DFT results

HSE06@PBE run on cubic perovskite YAlO₃ finished: calculated band gap = 4.7 eV